formula & space group & theory & magnetization M [μB per atom] \\
\hline
NaBiTc$_{2}$O$_{6}$ & R3 & r2SCAN+rVV10 & 0.00 \\
SrLa$_{2}$Sc$_{2}$O$_{7}$ & I4/mmm & PBE & 0.00 \\
Sc$_{2}$Pt$_{2}$Sn & P3m1 & r2SCAN & 0.00 \\
cobalt(IV) fluoride (CoF$_{4}$) & I$\bar{4}$3m & r2SCAN+U & 1.00 \\